When antifluorite Rb2O (space group Fm-3m) is calculated with the relaxation of a second structure type (r²SCAN), the Eg^DFT (rutile phase) is 0.49 eV.

When strontium iodide (space group Pnma, orthorhombic) is calculated with the relaxation of a second structure type (r²SCAN), the Eg^DFT (rutile phase) is 4.29 eV.